BaAg4Sb2 (space group No. 166) (on the lattice of SrAg4Sb2) was studied in DFT-HSE06, where its density of states within about 0.2 eV of the Fermi energy equals 0.101 states/eV per atom.
Zr4NiGe (space group No. 97) was studied in MACE-MPA-0 (machine-learned potential), where its isotropic shear modulus μ (Hill approximation) equals 42.61 GPa, its isotropic Young's modulus in the Voigt–Reuss–Hill (VRH) scheme equals 113.4 GPa, its elastic modulus C11 equals 165.8 GPa, its elastic modulus C12 equals 92.62 GPa, its elastic modulus C13 equals 83.59 GPa and its elastic modulus C33 equals 153.6 GPa.
Within PET-OMat-S (machine-learned potential), VRh (space group No. 10) (-1% biaxial strain in the (001) plane) is found to have a minimum optical phonon frequency ω_min at the Γ point (imaginary modes negative) of 112.5 cm^-1.
ScTiZr6Cu4 (space group No. 107) (+2.4% biaxial strain in the (001) plane) was studied in r2SCAN+SOC, where its density of states within about 0.4 eV of the Fermi energy equals 0.764 states/eV per atom.
RbNa2AuO2 (space group No. 58) was studied in DFT-PBEsol, where its minimum optical phonon frequency ω_min at the Γ point (imaginary modes negative) equals 39.65 cm^-1.
Within DFT-HSE06, HfSnO4 (space group No. 65) (1 + 1 superlattice) is found to have a calculated energy band gap of 4.12 eV.
Within MS0, KAg2AlF6 (space group No. 225) is found to have a volume of 15.0 Å³ per atom.
Within DFT-PBEsol, GaAlSTe2 (space group No. 9) is found to have a harmonic mean of the directional hole effective masses of 0.419 mₑ, an isotropic shear modulus μ (Hill approximation) of 17.01 GPa, an isotropic Young's modulus in the Voigt–Reuss–Hill (VRH) scheme of 41.63 GPa, a frequency of the highest optical mode at Γ in the computed cell of 453.4 cm^-1, an isotropic Poisson ratio (VRH) of 0.224 and a longitudinal sound speed in the polycrystalline material of 3.251 km/s.
TiRhPt (space group Imm2) was studied in MS-PBEl, where its density of states within about 0.2 eV of the Fermi energy equals 1.038 states/eV per atom and its mean magnitude of the group velocity on the Fermi surface equals 2.629 10⁵ m/s.
AlHfPd2 (space group No. 123) (on the lattice of MgHfPd2) was studied in DFT-r2SCAN, where its ρλ perpendicular to the c-axis equals 9.595 10⁻¹⁶ Ω m² and its bulk resistivity × MFP, c direction equals 9.277 10⁻¹⁶ Ω m².
Within HISS, NiAs-type TiSe (space group P63/mmc) (-2% biaxial strain in the (11-20) plane) is found to have a density of states within about 0.2 eV of the Fermi energy of 0.241 states/eV per atom and a ⟨σ∥⟩ (tension positive) of -3.775 GPa.
ScGaAl2N4 (space group No. 99) was studied in MS0, where its volume equals 9.5 Å³ per atom.